According to PBEsol, a neutral barium vacancy (site 1 of 2) in BaWN3 in P1 (30-atom cell, from the pure elements) (remark: doubtful: the cell isn't fully relaxed) has an E_f of 5.52 eV.
According to r2SCAN+D3(BJ), a neutral selenium interstitial in In4Ga4SSe7 in P1 (32-atom cell, from the pure elements) has an E_f of 0.42 eV.
At the PET-MAD-S 1.6 (machine-learned potential) level, a neutral gold interstitial in MgAu5Bi in P4/mmm (28-atom cell, from the pure elements) shows an E_f of -0.14 eV.
According to r2SCAN, neutral antisite lanthanum on the gold sublattice in La2Rh2Au in P4/mbm (30-atom cell, from the pure elements) has an E_f of 0.84 eV.